{"formula": "FeNiO₂", "sg": "No. 227", "xc": "GGA-PBEsol", "remark": "not the ground state", "average DOS within approximately ±0.4 eV of the Fermi level [states/eV per atom]": 0.905, "spin polarisation in the vicinity of the Fermi level [%]": -78.08, "largest atomic spin magnetic moment [Bohr magnetons]": 3.612}
{"formula": "Hf4C3Si", "sg": "P63/mmc", "xc": "r²SCAN", "remark": "doubtful", "average DOS within approximately ±0.4 eV of the Fermi level [states/eV per atom]": 0.186}
{"formula": "WMoS4", "sg": "Pm", "xc": "GGA-PBEsol", "average DOS within approximately ±0.4 eV of the Fermi level [states/eV per atom]": 0.312}
{"formula": "RbOs2S6", "sg": "Fd-3m", "xc": "GGA-PBEsol", "average DOS within approximately ±0.4 eV of the Fermi level [states/eV per atom]": 0.953}